r2SCAN+rVV10 run on PbSe₂ in Pa3̄, (100) face, Se termination above Pb finished: γ_surf = 0.3 J/m2
r²SCAN run on TmNiGa in Pnma, (101) surface, ending in TmNi over Tm finished: γ_surf = 1.3 J/m2
r²SCAN run on antiperovskite RhFe₃N, (111) face, half a layer of N termination above Fe₃Rh finished: γ_surf = 2.1 J/m2
r2SCAN+rVV10 run on SnTe₂ in Pbca, (010) face, Te termination above Sn finished: γ_surf = 0.2 J/m2